First-principles data

compound  functional  remark  result
δ-NbN (100)/Lu$_{2}$Si$_{2}$O$_{7}$ (110)  r2SCAN+rVV10 with HSE06 band edges  this method failed a lab check: a barrier's change between two metals on one substrate  electron barrier 1.88 eV; hole barrier 4.84 eV
LaLuO$_{3}$ (100)/ilmenite-type CaSnO$_{3}$ (10$\bar{1}$4)  r2SCAN+rVV10 with HSE06 band edges  -  valence offset (film less substrate) 0.559 eV; conduction offset (film less substrate) 2.31 eV
Au (111) on SnO$_{2}$ (110), coincidence cell 4  r2SCAN+rVV10  this method failed a lab check: work of separation  work of separation 1.02 J/m²
W$_{5}$Si$_{3}$ (110) on TiO$_{2}$ (100) [P4$_{2}$/mnm]  r2SCAN+rVV10  -  shortest distance across 1.95 Å; interface dipole -0.804 eV
Mo(110) on Nb2O5(110) (B-type pentoxide structure)  r2SCAN+rVV10  -  spacing 1.38 Å
Mo$_{2}$GaC (0001)/cubic LaAlO$_{3}$ (110)  r2SCAN+rVV10 with HSE06 band edges  this method failed a lab check: a barrier's change between two metals on one substrate  electron barrier 0.650 eV; hole barrier 4.22 eV
Li$_{2}$Se (110)/CaTiO$_{3}$ (100)  r2SCAN+rVV10 with HSE06 band edges  -  valence offset (film less substrate) 2.03 eV; conduction offset (film less substrate) 1.78 eV
P63/mmc Mo2GaC(0001) on Ibam SiS2(100)  r2SCAN+rVV10  this method failed a lab check: work of separation  work of separation 2.25 J/m²